[HSE06+D3(BJ)] Te4AsP3Se2 [Cm]: formation enthalpy = 0.1 eV per atom
[r2SCAN] ordered Ga0.5Al0.5As [P2/m]: formation enthalpy = -0.3 eV per atom
[r2SCAN] AsGa4In2P3Sb2 [C2]: formation enthalpy = -0.3 eV per atom
[r2SCAN] CdPbSe2Te2Zn2 [Cm]: formation enthalpy = -0.6 eV per atom
[optB86b-vdW] Co3Cr2Ta6V [Immm] (remark: doubtful: it includes the strain energy of another functional's geometry): formation enthalpy = -0.1 eV per atom
[LDA] O2SSb2 [Pnnm] (remark: doubtful: it relaxed to a cell whose proportions differ from the given one's by over 8%): formation enthalpy = -1.0 eV per atom
[r2SCAN+rVV10] BaMo2O6Pb [Fm-3m]: formation enthalpy = -2.2 eV per atom
[PBEsol] Ag4Ga2ScZr [P-6m2]: formation enthalpy = -0.2 eV per atom
[r2SCAN] GaIr2Mg [Fm-3m]: formation enthalpy = -0.5 eV per atom
[LDA] MgRh2ZnGa2 [P-3m1]: formation enthalpy = -0.5 eV per atom
[WC] AuAlS2 [I-42d]: formation enthalpy = -0.6 eV per atom
[r2SCAN] Ga2Sr [I41/amd]: formation enthalpy = -0.6 eV per atom
[SevenNet-0 (machine-learned potential)] I6LiTl2Y [Fm-3m]: formation enthalpy = -1.2 eV per atom
[RPA@r2SCAN] In2SSi [R-3m]: formation enthalpy = -0.1 eV per atom
[PET-OMat-S (machine-learned potential)] B3Rh2 [P63/mmc]: formation enthalpy = -0.2 eV per atom
[PET-OMat-S (machine-learned potential)] BeHg2ZnTe4 [R3m]: formation enthalpy = -0.2 eV per atom
[HSE06] As2Ba3Cd3H3Sb [R3]: formation enthalpy = -0.7 eV per atom
[PBEsol] K6O2Te [P-31m]: formation enthalpy = -1.0 eV per atom
[HSE06] ordered In0.4Ga0.6Sb0.6As0.4 [R3m]: formation enthalpy = -0.3 eV per atom
[PET-MAD-S 1.6+D3(BJ) (machine-learned potential)] AlBaGaPo4 [I222]: formation enthalpy = -0.7 eV per atom
[r2SCAN] AuGaTe2 [I-42d]: formation enthalpy = -0.3 eV per atom
[HSE06] O4PtSn [P2/m] (remark: doubtful: it includes the strain energy of another functional's geometry): formation enthalpy = -1.1 eV per atom
[PBEsol] Nb2RuTa [F-43m]: formation enthalpy = -0.2 eV per atom
[r2SCAN] PtRhTiZn [I-4m2]: formation enthalpy = -0.9 eV per atom
[PBEsol] InO6RuSr2 [Fm-3m] (remark: not the ground state): formation enthalpy = -2.0 eV per atom
[PBEsol] Ti2Ir3Al [P4/mmm]: formation enthalpy = -0.9 eV per atom
[revTPSS] Al2Cu3Ta [P4/mmm]: formation enthalpy = -0.1 eV per atom
[r2SCAN] SrIr3Ga2 [P6/mmm]: formation enthalpy = -0.5 eV per atom
[HSE06] HfCuNi [I4mm] (remark: doubtful: it includes the strain energy of another functional's geometry): formation enthalpy = -0.3 eV per atom
[SevenNet-0 (machine-learned potential)] BiS2Sc [C2/c]: formation enthalpy = -1.3 eV per atom
[HSE06] InSc2Te [R3m]: formation enthalpy = -0.7 eV per atom
[PBEsol] AgAs2LiSr2 [P-6m2]: formation enthalpy = -0.9 eV per atom